Calculated properties

## dehydrated a-SiO2 (strained, exposed Si sites, 1.4 free OH nm⁻²), C atom (bonded to 3 H and C; one of 2 alike) of intact adsorbed acetylacetone (enol), surface concentration Γ = 0.69 nm⁻²
PBEsol ΔSCF on r2SCAN+rVV10 geometries results
remark: not checked against measurements; one small patch, and a learned potential made the glass; the surface is metastable, as it has a lower form; at best metastable, as a reacted form is lower
ΔBE(C 1s) relative to the C bonded to 3 H and C in gaseous acacH, average of 2 such atoms: 0.21 eV

## fluorinated m-HfO2(-111) at a coverage of 18.3 F atoms nm⁻², C atom (bonded to 3 H and C) of intact adsorbed EtCOOH, surface concentration Γ = 0.76 nm⁻²
r2SCAN ΔSCF on r2SCAN+rVV10 geometries results
remark: not checked against measurements; the surface is metastable, as it has a lower form; a bond of the surface opens
core-level shift of C 1s with respect to the C bonded to 3 H and C in gaseous propanoic acid: 0.05 eV
initial-state part of the C 1s shift (relative to C bonded to 3 H and C in gaseous EtCOOH): 1.04 eV
final-state (screening) part of the C 1s shift (relative to C bonded to 3 H and C in gaseous EtCOOH): -0.99 eV